First-principles data

HISS run on Sn3Ge7Si6 (Cm) finished: density of states within about 0.4 eV of the Fermi level = 0.013 states/eV per atom
r2SCAN run on Na2TlNbO4 (I-42m) finished: theoretical band gap = 3.9 eV
rVV10 run on TiHf3S4Se4 (Cm) finished: lowest optical phonon at the zone centre (negative if imaginary) = -89.09 cm⁻¹
LDA run on MnCaCsCl6(100) surface (C2), 3.5 Å thick layer finished: largest spin moment on one atom = 3.670 μB
SevenNet-l3i5 (machine-learned potential) run on NiZrSi(11-20) surface (P63mc), 4.0 Å thick layer (remark: doubtful) finished: surface energy = 1.9 J/m²
r2SCAN run on Sc4CSb2 (I4/mmm), neutral Sc vacancy (10-fold site), 35-atom cell, from the pure elements finished: formation energy = 1.3 eV
PET-MAD-S 1.6 (machine-learned potential) run on Sn5Sr (Immm) finished: volume = 29 Å³ per atom
HSE06 run on Ir2HfSc (P4/mmm), Ta_{Sc} center, 1 of 8 replaced finished: substitution energy = 1.9 eV